{"compound": "reaction Al(CH3)3* → Al(CH3)2* + CH3* on Al/Ni-terminated NiAl(110) precovered with 3.0 Me-amd per nm²", "system": "1.64 nm² cell, Me-amd: N,N'-dimethylacetamidinate", "method": "harmonic transition-state theory on rev-vdW-DF2", "remark": "this method missed its lab check on clean surfaces' barriers; the saddle has no imaginary mode on a rigid slab", "decadic logarithm of the forward rate coefficient in s⁻¹ at 200 °C": -3.1, "decadic logarithm of the forward rate coefficient in s⁻¹ at 300 °C": -1.1, "decadic logarithm of the forward rate coefficient in s⁻¹ at 400 °C": 0.4, "log10 of the reverse rate coefficient in s⁻¹ per surface site at 300 °C, for unit coverages of the reacting species": 2.2, "base-10 logarithm of the reaction probability per incident gas molecule at 300 °C, if not blocked by the layer": -14.1}
{"compound": "ZnMgSe2", "space_group": "P-4m2, No. 115", "system": "Ir-on-Zn substitution (Ir_{Zn}), atomically ordered alloy", "method": "HSE", "lowest stable charge state [e]": -1}
{"compound": "InSb (F-43m) at a substitutional Ga doping level of 4.5×10²⁰ cm⁻³ (In-site dopant fraction x = 3.12%)", "system": "neutral dopants in a periodic supercell, lattice constants fixed at the undoped r2SCAN+rVV10 values, without SOC", "method": "TASK on r2SCAN geometries", "remark": "the same calculation in HSE06 missed its lab check", "calculated ΔEg on doping (host-like band edges) [eV]": -0.042}
{"compound": "antipolar Pbca-HfO2 with 6.25% of the host cations replaced by indium and 1.56% of the oxygen sites left vacant to compensate", "system": "film constrained in plane to the (111) net of the polar phase, biaxially strained by 0%, own lowest-energy orientation, alloy modeled by one Hf30In2O63 SQS", "method": "r²SCAN", "remark": "not checked against measurements", "calculated band gap Eg (counting any defect levels) [eV]": 4.26}